First-principles data

Calculations on gaseous Mo(allyl) (name: (allyl)molybdenum) with G0W0@ωB97X-D3(BJ)//ωB97X-D3(BJ) (remark: not checked against measurements) yield a binding energy of occupied level 13, counted from the highest, with levels of like energy grouped of 17.8 eV, a binding energy of occupied level 14, counted from the highest, with levels of like energy grouped of 20.8 eV and a binding energy of occupied level 15, counted from the highest, with levels of like energy grouped of 23.8 eV.

Calculations on gaseous Sn(dmamp) (name: (1-dimethylamino-2-methyl-2-propoxo)tin) with G0W0@ωB97X-D3(BJ)//ωB97X-D3(BJ) (remark: not checked against measurements) yield a binding energy of occupied level 13, counted from the highest, with levels of like energy grouped of 13.4 eV, a binding energy of occupied level 14, counted from the highest, with levels of like energy grouped of 13.8 eV, a binding energy of occupied level 15, counted from the highest, with levels of like energy grouped of 14.3 eV, a binding energy of occupied level 16, counted from the highest, with levels of like energy grouped of 14.7 eV, a binding energy of occupied level 17, counted from the highest, with levels of like energy grouped of 15.2 eV and a binding energy of occupied level 18, counted from the highest, with levels of like energy grouped of 16.7 eV.

With G0W0@ωB97X-D3(BJ)//ωB97X-D3(BJ), we obtain for gaseous Ni(Me-amd)2 (name: bis(N,N'-dimethylacetamidinato)nickel) (remark: not checked against measurements) a binding energy of occupied level 13, counted from the highest, with levels of like energy grouped of 13.1 eV, a binding energy of occupied level 14, counted from the highest, with levels of like energy grouped of 13.3 eV, a binding energy of occupied level 15, counted from the highest, with levels of like energy grouped of 13.7 eV, a binding energy of occupied level 16, counted from the highest, with levels of like energy grouped of 14.1 eV, a binding energy of occupied level 17, counted from the highest, with levels of like energy grouped of 14.5 eV and a binding energy of occupied level 18, counted from the highest, with levels of like energy grouped of 15.4 eV.

With G0W0@ωB97X-D3(BJ)//ωB97X-D3(BJ), we obtain for gaseous Mn(MeCp)(CO)2 (name: dicarbonyl(methylcyclopentadienyl)manganese) (remark: not checked against measurements; a ground state's spin is unsure) a binding energy of occupied level 13, counted from the highest, with levels of like energy grouped of 14.3 eV, a binding energy of occupied level 14, counted from the highest, with levels of like energy grouped of 14.4 eV, a binding energy of occupied level 15, counted from the highest, with levels of like energy grouped of 14.5 eV, a binding energy of occupied level 16, counted from the highest, with levels of like energy grouped of 14.8 eV, a binding energy of occupied level 17, counted from the highest, with levels of like energy grouped of 15.3 eV and a binding energy of occupied level 18, counted from the highest, with levels of like energy grouped of 15.5 eV.

With G0W0@ωB97X-D3(BJ)//ωB97X-D3(BJ), we obtain for gaseous ZrCp2Me2 (name: bis(cyclopentadienyl)dimethylzirconium) (remark: not checked against measurements) a binding energy of occupied level 13, counted from the highest, with levels of like energy grouped of 20.6 eV, a binding energy of occupied level 14, counted from the highest, with levels of like energy grouped of 22.6 eV, a binding energy of occupied level 15, counted from the highest, with levels of like energy grouped of 27.0 eV and a binding energy of occupied level 16, counted from the highest, with levels of like energy grouped of 35.6 eV.

Calculations on gaseous CuCp(OH) (name: (cyclopentadienyl)(hydroxo)copper) with G0W0@ωB97X-D3(BJ)//ωB97X-D3(BJ) (remark: not checked against measurements) yield a binding energy of occupied level 13, counted from the highest, with levels of like energy grouped of 12.6 eV, a binding energy of occupied level 14, counted from the highest, with levels of like energy grouped of 13.4 eV, a binding energy of occupied level 15, counted from the highest, with levels of like energy grouped of 13.5 eV, a binding energy of occupied level 16, counted from the highest, with levels of like energy grouped of 13.8 eV, a binding energy of occupied level 17, counted from the highest, with levels of like energy grouped of 14.1 eV and a binding energy of occupied level 18, counted from the highest, with levels of like energy grouped of 14.1 eV.

Calculations on gaseous Si(CH2tBu)F3 (name: trifluoro(neopentyl)silane) with G0W0@ωB97X-D3(BJ)//ωB97X-D3(BJ) yield a binding energy of occupied level 13, counted from the highest, with levels of like energy grouped of 16.3 eV, a binding energy of occupied level 14, counted from the highest, with levels of like energy grouped of 16.5 eV, a binding energy of occupied level 15, counted from the highest, with levels of like energy grouped of 17.1 eV, a binding energy of occupied level 16, counted from the highest, with levels of like energy grouped of 18.0 eV, a binding energy of occupied level 17, counted from the highest, with levels of like energy grouped of 18.5 eV and a binding energy of occupied level 18, counted from the highest, with levels of like energy grouped of 19.9 eV.

With G0W0@ωB97X-D3(BJ)//ωB97X-D3(BJ), we obtain for gaseous Mo(NtBu)(OH)2 (name: (tert-butylimido)dihydroxomolybdenum) (remark: not checked against measurements; a ground state's spin is unsure) a binding energy of occupied level 13, counted from the highest, with levels of like energy grouped of 15.7 eV, a binding energy of occupied level 14, counted from the highest, with levels of like energy grouped of 17.0 eV, a binding energy of occupied level 15, counted from the highest, with levels of like energy grouped of 18.0 eV, a binding energy of occupied level 16, counted from the highest, with levels of like energy grouped of 22.5 eV, a binding energy of occupied level 17, counted from the highest, with levels of like energy grouped of 23.2 eV and a binding energy of occupied level 18, counted from the highest, with levels of like energy grouped of 26.9 eV.

With G0W0@ωB97X-D3(BJ)//ωB97X-D3(BJ), we obtain for gaseous Si3Cl8 (name: octachlorotrisilane) a binding energy of occupied level 13, counted from the highest, with levels of like energy grouped of 19.0 eV.

With G0W0@ωB97X-D3(BJ)//ωB97X-D3(BJ), we obtain for gaseous NsBu2 (name: di-sec-butylaminyl radical) (remark: not checked against measurements) a binding energy of occupied level 13, counted from the highest, with levels of like energy grouped of 14.1 eV, a binding energy of occupied level 14, counted from the highest, with levels of like energy grouped of 14.6 eV, a binding energy of occupied level 15, counted from the highest, with levels of like energy grouped of 14.9 eV, a binding energy of occupied level 16, counted from the highest, with levels of like energy grouped of 15.5 eV, a binding energy of occupied level 17, counted from the highest, with levels of like energy grouped of 16.6 eV and a binding energy of occupied level 18, counted from the highest, with levels of like energy grouped of 18.3 eV.

With G0W0@ωB97X-D3(BJ)//ωB97X-D3(BJ), we obtain for gaseous WCl3(OH) (name: trichloro(hydroxo)tungsten) (remark: not checked against measurements) a binding energy of occupied level 13, counted from the highest, with levels of like energy grouped of 14.3 eV, a binding energy of occupied level 14, counted from the highest, with levels of like energy grouped of 14.3 eV, a binding energy of occupied level 15, counted from the highest, with levels of like energy grouped of 14.5 eV, a binding energy of occupied level 16, counted from the highest, with levels of like energy grouped of 18.2 eV, a binding energy of occupied level 17, counted from the highest, with levels of like energy grouped of 24.9 eV and a binding energy of occupied level 18, counted from the highest, with levels of like energy grouped of 25.2 eV.

With G0W0@ωB97X-D3(BJ)//ωB97X-D3(BJ), we obtain for gaseous HfCl3(NiPr2) (name: trichloro(diisopropylamido)hafnium) (remark: not checked against measurements) a binding energy of occupied level 13, counted from the highest, with levels of like energy grouped of 14.6 eV, a binding energy of occupied level 14, counted from the highest, with levels of like energy grouped of 14.9 eV, a binding energy of occupied level 15, counted from the highest, with levels of like energy grouped of 15.3 eV, a binding energy of occupied level 16, counted from the highest, with levels of like energy grouped of 16.1 eV, a binding energy of occupied level 17, counted from the highest, with levels of like energy grouped of 17.0 eV and a binding energy of occupied level 18, counted from the highest, with levels of like energy grouped of 18.6 eV.

With G0W0@ωB97X-D3(BJ)//ωB97X-D3(BJ), we obtain for gaseous Co(SiH3)(CO)2 (name: dicarbonyl(silyl)cobalt) (remark: not checked against measurements; a ground state's spin is unsure) a binding energy of occupied level 13, counted from the highest, with levels of like energy grouped of 11.3 eV, a binding energy of occupied level 14, counted from the highest, with levels of like energy grouped of 15.5 eV, a binding energy of occupied level 15, counted from the highest, with levels of like energy grouped of 15.8 eV, a binding energy of occupied level 16, counted from the highest, with levels of like energy grouped of 16.5 eV, a binding energy of occupied level 17, counted from the highest, with levels of like energy grouped of 16.6 eV and a binding energy of occupied level 18, counted from the highest, with levels of like energy grouped of 16.8 eV.

With G0W0@ωB97X-D3(BJ)//ωB97X-D3(BJ), we obtain for gaseous MnCp(C2H4)(CO)2 (name: dicarbonyl(cyclopentadienyl)(ethylene)manganese) (remark: not checked against measurements) a binding energy of occupied level 13, counted from the highest, with levels of like energy grouped of 15.5 eV, a binding energy of occupied level 14, counted from the highest, with levels of like energy grouped of 16.0 eV, a binding energy of occupied level 15, counted from the highest, with levels of like energy grouped of 17.9 eV, a binding energy of occupied level 16, counted from the highest, with levels of like energy grouped of 17.9 eV, a binding energy of occupied level 17, counted from the highest, with levels of like energy grouped of 18.4 eV and a binding energy of occupied level 18, counted from the highest, with levels of like energy grouped of 18.5 eV.

With G0W0@ωB97X-D3(BJ)//ωB97X-D3(BJ), we obtain for gaseous Fe(CO)4(NMe3) (name: tetracarbonyl(trimethylamine)iron) (remark: not checked against measurements) a binding energy of occupied level 13, counted from the highest, with levels of like energy grouped of 17.4 eV, a binding energy of occupied level 14, counted from the highest, with levels of like energy grouped of 18.3 eV, a binding energy of occupied level 15, counted from the highest, with levels of like energy grouped of 19.1 eV, a binding energy of occupied level 16, counted from the highest, with levels of like energy grouped of 20.8 eV, a binding energy of occupied level 17, counted from the highest, with levels of like energy grouped of 23.8 eV and a binding energy of occupied level 18, counted from the highest, with levels of like energy grouped of 29.7 eV.

Calculations on gaseous Ru(allyl)2(cod) (name: bis(allyl)(1,5-cyclooctadiene)ruthenium) with G0W0@ωB97X-D3(BJ)//ωB97X-D3(BJ) (remark: not checked against measurements) yield a binding energy of occupied level 13, counted from the highest, with levels of like energy grouped of 12.6 eV, a binding energy of occupied level 14, counted from the highest, with levels of like energy grouped of 13.0 eV, a binding energy of occupied level 15, counted from the highest, with levels of like energy grouped of 13.7 eV, a binding energy of occupied level 16, counted from the highest, with levels of like energy grouped of 14.1 eV, a binding energy of occupied level 17, counted from the highest, with levels of like energy grouped of 14.3 eV and a binding energy of occupied level 18, counted from the highest, with levels of like energy grouped of 14.7 eV.

With G0W0@ωB97X-D3(BJ)//ωB97X-D3(BJ), we obtain for gaseous Se(OH)(OtBu) (name: (tert-butoxo)(hydroxo)selenium) a binding energy of occupied level 13, counted from the highest, with levels of like energy grouped of 16.9 eV and a binding energy of occupied level 14, counted from the highest, with levels of like energy grouped of 18.5 eV.

With G0W0@ωB97X-D3(BJ)//ωB97X-D3(BJ), we obtain for gaseous SeMe(OtBu) (name: (tert-butoxo)(methyl)selenium) (remark: not checked against measurements) a binding energy of occupied level 13, counted from the highest, with levels of like energy grouped of 20.5 eV, a binding energy of occupied level 14, counted from the highest, with levels of like energy grouped of 22.5 eV, a binding energy of occupied level 15, counted from the highest, with levels of like energy grouped of 23.7 eV, a binding energy of occupied level 16, counted from the highest, with levels of like energy grouped of 25.2 eV and a binding energy of occupied level 17, counted from the highest, with levels of like energy grouped of 30.7 eV.

With G0W0@ωB97X-D3(BJ)//ωB97X-D3(BJ), we obtain for gaseous Mo(EtCp)(NO) (name: (ethylcyclopentadienyl)(nitrosyl)molybdenum) (remark: not checked against measurements; a ground state's spin is unsure) a binding energy of occupied level 13, counted from the highest, with levels of like energy grouped of 13.8 eV, a binding energy of occupied level 14, counted from the highest, with levels of like energy grouped of 14.1 eV, a binding energy of occupied level 15, counted from the highest, with levels of like energy grouped of 14.2 eV, a binding energy of occupied level 16, counted from the highest, with levels of like energy grouped of 14.3 eV, a binding energy of occupied level 17, counted from the highest, with levels of like energy grouped of 14.4 eV and a binding energy of occupied level 18, counted from the highest, with levels of like energy grouped of 14.5 eV.

Calculations on gaseous IrCp(vtms)(CO) (name: carbonyl(cyclopentadienyl)(vinyltrimethylsilane)iridium) with G0W0@ωB97X-D3(BJ)//ωB97X-D3(BJ) (remark: not checked against measurements) yield a binding energy of occupied level 13, counted from the highest, with levels of like energy grouped of 13.9 eV, a binding energy of occupied level 14, counted from the highest, with levels of like energy grouped of 14.1 eV, a binding energy of occupied level 15, counted from the highest, with levels of like energy grouped of 14.4 eV, a binding energy of occupied level 16, counted from the highest, with levels of like energy grouped of 14.5 eV, a binding energy of occupied level 17, counted from the highest, with levels of like energy grouped of 14.7 eV and a binding energy of occupied level 18, counted from the highest, with levels of like energy grouped of 14.9 eV.

Calculations on gaseous La(tBu)Cl2 (name: (tert-butyl)dichlorolanthanum) with G0W0@ωB97X-D3(BJ)//ωB97X-D3(BJ) (remark: not checked against measurements) yield a binding energy of occupied level 13, counted from the highest, with levels of like energy grouped of 22.9 eV, a binding energy of occupied level 14, counted from the highest, with levels of like energy grouped of 24.8 eV, a binding energy of occupied level 15, counted from the highest, with levels of like energy grouped of 26.4 eV and a binding energy of occupied level 16, counted from the highest, with levels of like energy grouped of 26.6 eV.

With G0W0@ωB97X-D3(BJ)//ωB97X-D3(BJ), we obtain for gaseous c-C4F7 (name: heptafluorocyclobutyl radical) (remark: not checked against measurements) a binding energy of occupied level 13, counted from the highest, with levels of like energy grouped of 20.0 eV, a binding energy of occupied level 14, counted from the highest, with levels of like energy grouped of 20.8 eV, a binding energy of occupied level 15, counted from the highest, with levels of like energy grouped of 20.9 eV, a binding energy of occupied level 16, counted from the highest, with levels of like energy grouped of 21.5 eV, a binding energy of occupied level 17, counted from the highest, with levels of like energy grouped of 22.1 eV and a binding energy of occupied level 18, counted from the highest, with levels of like energy grouped of 24.0 eV.